Within ωB97M-V without VV10//ωB97X-D3(BJ), gaseous 1,4-C6H4(NH2)2 (name: 1,4-diaminobenzene) is found to have a dipole moment of 0.00 D and a mean static electronic polarizability of 13.7 Å³.
Within PBE0-D3(BJ), gaseous AlH2(CH3O) is found to have a dipole moment of 0.88 D, a HOMO energy of -8.11 eV, a calculated HOMO-LUMO gap of 7.05 eV, a zero-point energy of 144.9 kJ/mol and a standard entropy at 298 K of 296 J/(mol K).
gaseous NiHI (name: hydridoiodonickel) was studied in ωB97M-V without VV10//ωB97X-D3(BJ), where its dipole moment equals 2.15 D.
Within PBE0-D3(BJ), gaseous As(NHMe)3 is found to have a dipole moment of 0.83 D, a HOMO energy of -6.18 eV, a calculated HOMO-LUMO gap of 5.98 eV, a zero-point energy of 429.9 kJ/mol, a standard entropy at 298 K of 429 J/(mol K) and a harmonic wavenumber of the strongest infrared band of 2990 cm-1.